Calculated properties

Q: What does MACE-MPA-0 (machine-learned potential) give for LaPtBiO6 (space group P312, No. 149) (remark: without LO-TO splitting)?
A: The highest zone-center phonon is 574 cm⁻¹.

Task: estimate the PET-OMat-S (machine-learned potential) result for Ga7P3Bi2Sb2 (space group R3m).
Answer: lowest optical phonon at the zone centre (negative if imaginary) 22.97 cm⁻¹

Task: estimate the r²SCAN+rVV10 result for Sn3S4Te2 (space group P3m1).
Answer: density of states within about 0.2 eV of the Fermi level 0.230 states/eV per atom

Task: estimate the DFT-PBEsol result for BeCu2SnSeS3 (space group P1, No. 1) (at 20 gigapascals).
Answer: calculated smallest direct gap 0.742 eV

Q: What does DFT-r2SCAN give for CsRbLiBi (space group P21/m, No. 11) (remark: doubtful)?
A: The static dielectric constant is 11.4.

Q: What does DFT-PBEsol give for Zr2ZnC (space group R-3m, No. 166)?
A: The resistivity times mean free path, ρλ (mean over directions) is 19.36 10⁻¹⁶ Ω m², the resistivity times mean free path, ρλ (in the basal plane) is 15.86 10⁻¹⁶ Ω m², the resistivity times mean free path, ρλ (along c) is 34.70 10⁻¹⁶ Ω m², the Poisson's ratio (Hill average) is 0.218, the longitudinal speed of sound in a polycrystal is 5.896 km/s and the transverse speed of sound in a polycrystal is 3.539 km/s.

Q: What does HISS+SOC give for LaRhP (space group I41md, No. 109) ([110] axis strained by -2.4%, remaining dimensions unchanged)?
A: The density of states within about 0.2 eV of the Fermi level is 0.355 states/eV per atom, the energy relative to the unstrained cell is 7.385 meV/atom and the uniaxial stress, positive in tension is -5.007 GPa.

Q: What does r²SCAN+D3(BJ) give for ZrS3 (space group P21/m, No. 11) (-1% uniaxial strain parallel to [100])?
A: The volume is 20.7 Å³ per atom.

Q: What does DFT-PBEsol give for CaPdRuSiGe (space group C2221)?
A: The volume is 17.2 Å³ per atom.

Q: What does DFT-r2SCAN give for Pb4AsI5 (space group C2/m)?
A: The lowest optical phonon at the zone centre (negative if imaginary) is 17.93 cm⁻¹.

Task: estimate the r²SCAN+D3(BJ)-ATM result for La2OTe2 (space group Ibam, No. 72).
Answer: hole mass (harmonic mean over directions) 0.406 m_e

Q: What does DFT-PBEsol give for Ga3AlAsSb3 (space group P3m1, No. 156) (-3% uniaxial strain parallel to [11-20])?
A: The lowest optical phonon at the zone centre (negative if imaginary) is 35.35 cm⁻¹.

Q: What does DFT-r2SCAN give for Rb2SnCl2I4 (space group C2/m, No. 12)?
A: The hole mass (harmonic mean over directions) is 0.896 m_e.

Q: What does DFT-r2SCAN give for CsO (space group Cmce, No. 64) (+2.25% uniaxial strain parallel to [010]) (remark: doubtful: two programs disagree under PBEsol)?
A: The shortest distance from O to its first shell of neighbours is 1.495 Å and the longest distance from O to its first shell of neighbours is 1.495 Å.

Task: estimate the DFT-PBEsol result for TiNb5W2Al4 (space group I4mm).
Answer: volume 16.3 Å³ per atom

Task: estimate the DFT-r2SCAN result for YPt (space group Cmcm).
Answer: phonon-limited resistivity at 300 K 16.2 μΩ cm